ZrSiO4 (I41/amd), N on O's site, net spin 1 μB at charge +2 and 0 μB at charge +1, in a metastable form at charge +1 by DD-r2SCAN + one-dimensional multiphonon theory with HSE06 coupling (remark: one charge is never the lowest (negative U); the same atoms are lower as another defect; such values missed their lab check badly, and real capture can be far faster) => direct multiphonon capture cross-section at 300 K (hole capture at charge +1) 7.3e-20 cm²
adsorbate-free Ru (0001) facet, surface Ru atom (bonded to 9 Ru, and to C and Mo of the adsorbate; level with the adsorbate-free surface's top heavy atom) beside intact adsorbed Mo(C6H6)2, surface coverage 0.99 nm⁻² by r2SCAN ΔSCF on r2SCAN+rVV10 geometries (remark: its lab check passed, but had no case like this; partly dissociated, with a bond stretched by over 18%; at best metastable, as a reacted form is lower) => core-level Ru 3d5/2 binding energy (from the Fermi level, calibrated to one measured line) 279.62 eV, core-level Ru 3d5/2 binding-energy shift (relative to the substrate's own line) -0.38 eV, initial-state part of the Ru 3d5/2 shift (relative to the substrate's own line) -0.31 eV, final-state (screening) part of the Ru 3d5/2 shift (relative to the substrate's own line) -0.07 eV
α-cristobalite SiO2(101) with a single-silanol density of 4.9 nm⁻², band of the twist of CH2 bonded to C and O (mixed with the rock of CH3 bonded to C; one mode per cell) at the reacting site after the step O-H* + SiMe3(OEt) → O-SiMe2(OEt)* + CH4, cell covering 1.6 square nanometres by r2SCAN+rVV10 (remark: such values missed their lab check in r2SCAN+rVV10; the product may have lower forms) => harmonic wavenumber 1312 cm-1
near-interface N_O plus F in an a-SiO2/a-InGaZnO4 stack, 3.0 Å into the a-InGaZnO4 from interface 1 by TASK (remark: one site in one model; one charge is only metastable; the glass itself may hold the carrier; includes a wider rearrangement of the stack; an unsure charge correction; its depth differs with its charge; the same calculation in HSE06 missed its lab check) => transition level above valence band of amorphous InGaZnO4 (+6/+4) -0.87 eV, transition level above valence band of amorphous InGaZnO4 (+4/+3) 3.06 eV
restructured a-Si3N4 with NH2 and NH groups after adsorption of 3.4 HCl molecules per nm², simulation cell with a 1.16 nm² cross-section parallel to the surface by rev-vdW-DF2//r2SCAN+rVV10 (remark: a rebuilt layer, which a real surface needn't reach; one patch of a glass that a learned potential made; the starting surface has a lower form) => shift of the vacuum level from the unmodified surface (against the potential deep in the slab) 1.32 eV
reaction Ni(tmeda)Cl2(g) + 2 AlH3(N(CH3)3)(g) → Ni(s) + 2 AlCl(g) + 2 N(CH3)3(g) + 2 C2H2(g) + 2 HCN(g) + 8 H2(g), tmeda: tetramethylethylenediamine by RPBE//rev-vdW-DF2 (remark: this method missed its lab check, putting depositions too far uphill) => electronic reaction energy 8.90 eV, reaction free energy with each gas at 1 bar (200 °C) -1.71 eV, reaction free energy with each gas at 1 bar (300 °C) -3.56 eV, reaction free energy with each gas at 1 bar (400 °C) -5.43 eV
Y/Al co-doped BaTiO3 perovskite (1 Y replacing Ba and 1 Al replacing Ti per 8 f.u.), single SQS, zero stress, space group Cm by r2SCAN+rVV10 (remark: not checked against measurements) => effective coordination number of Y 6.8, largest displacement of Y from its ideal site 0.53 Å, mean bond length of Ti 1.957 Å, shortest bond of Ti 1.830 Å, effective coordination number of Ti 5.5, largest displacement of Ti from its ideal site 0.19 Å
gaseous Rh(hfac)(cod), name: (1,5-cyclooctadiene)(hexafluoroacetylacetonato)rhodium by G0W0@ωB97X-D3(BJ)//ωB97X-D3(BJ) (remark: not checked against measurements) => binding energy of occupied level 19 (counted from the highest, with levels of like energy grouped) 14.9 eV, binding energy of occupied level 20 (counted from the highest, with levels of like energy grouped) 15.1 eV, binding energy of occupied level 21 (counted from the highest, with levels of like energy grouped) 15.3 eV, binding energy of occupied level 22 (counted from the highest, with levels of like energy grouped) 15.7 eV, binding energy of occupied level 23 (counted from the highest, with levels of like energy grouped) 15.7 eV, binding energy of occupied level 24 (counted from the highest, with levels of like energy grouped) 15.8 eV
rock salt ZnS with Cd on 41.7% of the cation sites, stress-free, one quasi-random Zn28Cd20S48 cell by r2SCAN+rVV10 => effective coordination number of Zn 4.4, mean bond length of Zn 2.432 Å, effective coordination number of Cd 5.4, mean bond length of Cd 2.674 Å, effective coordination number of S 4.5, mean bond length of S 2.512 Å
non-crystalline In-Zn oxide of metal composition In:Zn = 2:1, O atom (bonded to 2 In and 2 Zn; 2.94 Å from the defect) at an O vacancy holding two H (charge 0; as two H on metals; the missing O was bonded to 3 In and 1 Zn; nearest metals In at 2.0 Å, In at 2.1 Å, In at 2.4 Å, Zn at 2.7 Å and In at 3.3 Å) by r2SCAN (remark: such values missed their lab check; a learned potential made the glass) => quadrupole coupling C_Q of ¹⁷O -2.98 MHz, field-gradient asymmetry η 0.49
a shorted capacitor of polar (Pca21) HfO2 (001) between Si-ended WSi2(001) electrodes, 8 cation planes thick, tetragonal WSi2 strained to fit the film, abrupt single-domain model, polarization counted from cubic fluorite, polarized from bottom to top, with one O moved from the film's outermost layer into the electrode at the bottom interface, one per 52 Å², neutral cell, planes counted from the interface that the polarization points away from by r2SCAN+rVV10 (remark: not checked against measurements) => defect-induced band shift relative to the Fermi level in cation plane 1 -0.17 eV, defect-induced band shift relative to the Fermi level in cation plane 2 -0.18 eV, defect-induced band shift relative to the Fermi level in cation plane 3 -0.16 eV, defect-induced band shift relative to the Fermi level in cation plane 4 -0.13 eV, defect-induced band shift relative to the Fermi level in cation plane 5 -0.10 eV, defect-induced band shift relative to the Fermi level in cation plane 6 -0.06 eV
cubic rocksalt (B1) Al0.75Sc0.25N with zinc and hafnium substituting 8.33% and 8.33% of the cations, respectively, zero pressure, one Al28Sc12Hf4Zn4N48 SQS by r2SCAN+rVV10 (remark: this method missed its lab check) => energy relative to the wurtzite phase 100.8 meV per formula unit
Pd (Fm-3m), Ar trapped at a vacancy, Ar next to 12 Pd by r2SCAN+rVV10 on rescaled r2SCAN geometries (remark: not checked against measurements; run without spin, though r2SCAN would give the crystal moments; the small cell strains the interstitial, raising its energy) => binding energy of interstitial Ar to the vacancy (positive if they attract, without zero-point energy) 5.31 eV, binding energy of interstitial Ar to the vacancy (positive if they attract, with zero-point energy from r2SCAN) 5.31 eV
amorphous InGaZnO4 generated with a cooling rate of 270 K/ps, O atom (neighbours Zn at 1.94 Å (which has 4 O), Zn at 2.05 Å (4 O), In at 2.07 Å (5 O), Zn at 2.13 Å (4 O); 1.94 Å from the defect) at an O vacancy (charge +2; the missing O was bonded to 1 In, 1 Ga and 1 Zn; nearest metals Zn at 1.9 Å, In at 2.2 Å, Zn at 2.5 Å, Ga at 3.1 Å and Zn at 3.4 Å), 1 eV line broadening, absolute energy scale set by the measured peak of ZnO by r2SCAN with a full core hole (remark: such values missed their lab check; a learned potential made the glass; includes a lasting rearrangement of the glass) => onset of the O K-edge absorption (where the cross-section reaches 0.25 Mb) 531.61 eV, centroid of the O K-edge absorption (over 528 to 548 eV) 538.67 eV, peak energy of the O K-edge absorption (1st of 4 peaks) 533.7 eV, peak energy of the O K-edge absorption (2nd of 4 peaks) 539.3 eV, peak energy of the O K-edge absorption (3rd of 4 peaks) 542.8 eV, peak energy of the O K-edge absorption (4th of 4 peaks) 545.4 eV
B at a subsurface interstitial site of the N-terminated ε-phase TaN(10-11) surface, B coverage of 1.2 atoms/nm², most favorable site 2.15 to 4.3 Å beneath the surface by rev-vdW-DF2 => height of B above the clean surface's top atoms -3.87 Å, distance from B to the nearest N 1.53 Å, distance from B to the nearest Ta 2.13 Å, Bader charge of B 0.46 e
amorphous In-Ga oxide (In:Ga = 3:1), In atom (bonded to 6 O; to 5 O without the defect; 3.23 Å from the defect) at interstitial H (charge -1; as a hydroxyl; nearest metals In at 2.5 Å, In at 2.5 Å, In at 2.6 Å, In at 2.8 Å and In at 3.2 Å) by LAK on r2SCAN geometries (remark: such values missed their lab check, which had only other elements; a learned potential made the glass; metals trap two of the electrons, and in HSE06 such forms are almost never as stable as charge +1; includes a lasting rearrangement of the glass) => quadrupole coupling C_Q of ¹¹⁵In -154 MHz
Hf segregated at the Σ9 (221)[1-10] symmetric tilt grain boundary in fcc Cu, one solute per 0.77 nm² of boundary area by r2SCAN (remark: this method missed its lab check) => segregation energy from a substitutional site in bulk Cu (negative if bound) (most stable site) -0.59 eV
inward diffusion of N at the Si-terminated PtSi(011) surface, axes b < a < c, 1.3 N atoms/nm², from its most stable site on the surface to that up to 2.37 Å deep by RPBE on rescaled rev-vdW-DF2 geometries (remark: not checked against measurements; metastable, as a structure with a displaced host atom lies lower; the saddle leads to a state with a displaced host atom; not the effective barrier, as the route passes a lower minimum that would trap the atom) => energy of the saddle point relative to the starting site (without zero-point energy) 1.18 eV
non-crystalline In-Ga oxide of metal composition In:Ga = 1:2, O atom (bonded to 3 Ga at 1.85 to 1.96 Å), melt-quench model no. 8, without defects by r2SCAN (remark: such values missed their lab check; a learned potential made the glass) => quadrupole coupling C_Q of ¹⁷O 5.39 MHz, field-gradient asymmetry η 0.36
non-crystalline In-Ga oxide of metal composition In:Ga = 1:5, O atom (bonded to 2 In and 1 Ga; 3.36 Å from the defect) at an O vacancy holding one H (charge +1; as H on metal; the missing O was bonded to 1 In and 2 Ga; nearest metals Ga at 1.7 Å, Ga at 1.8 Å, In at 2.6 Å, Ga at 3.3 Å and In at 3.7 Å) by r2SCAN (remark: such values missed their lab check; a learned potential made the glass) => quadrupole coupling C_Q of ¹⁷O 5.36 MHz, field-gradient asymmetry η 0.48
amorphous In-Ga-Zn-O (In:Ga:Zn = 2:1:1), In atom (neighbours O at 2.11, 2.12, 2.14, 2.16 and 2.36 Å; nearest metal Ga at 2.98 Å; 2.35 Å from the defect) at an O vacancy with one H 2.3 Å away (charge 0; as H on metal; the missing O was bonded to 4 In; the metals nearest to the vacant site are In at 1.9 Å, In at 2.3 Å, In at 2.6 Å, In at 2.8 Å and In at 3.5 Å) by r2SCAN (remark: not checked against measurements; a learned potential made the glass; this method's Ga and In couplings were 30 to 70% too small in two measured radicals; the isotropic part lacks core polarization; this form is never the stable one in HSE06) => isotropic ¹¹⁵In hyperfine coupling 220 MHz, principal ¹¹⁵In hyperfine value (smallest in size) 207 MHz, principal ¹¹⁵In hyperfine value (middle in size) 209 MHz, principal ¹¹⁵In hyperfine value (largest in size) 245 MHz
gas-phase dissociative electron attachment e⁻ + Ru(vtms)(CO)3 → Ru(vtms)(CO)2⁻ + CO, vtms: vinyltrimethylsilane by PBE0-D3(BJ)//ωB97X-D3(BJ) (remark: not checked against measurements) => thermochemical threshold energy at 0 K -0.05 eV
Si(OEt)4 adsorbed on bare In0.5Ga0.5As(110), molecular adsorption, coverage 0.51 nm⁻² by ωB97M-V//r2SCAN+rVV10 (remark: the same calculation in r2SCAN+rVV10 missed its lab check; the alloy is an ordered stand-in) => adsorption energy (negative if bound) -1.66 eV
gaseous MgCl(NEtMe), name: chloro(ethylmethylamido)magnesium by binary-encounter-Bethe (BEB) theory on Hartree-Fock orbitals with an ωB97M-V threshold (remark: not checked against measurements) => electron-impact ionization rate coefficient (Maxwellian electrons, kT = 2 eV) 6.6e-16 m³/s, electron-impact ionization rate coefficient (Maxwellian electrons, kT = 3 eV) 4.2e-15 m³/s, electron-impact ionization rate coefficient (Maxwellian electrons, kT = 5 eV) 2.4e-14 m³/s, electron-impact ionization rate coefficient (Maxwellian electrons, kT = 10 eV) 1.2e-13 m³/s